DFT results

1. ZnO, sheet: HSE06@PBE calculated smallest direct gap 4.713 eV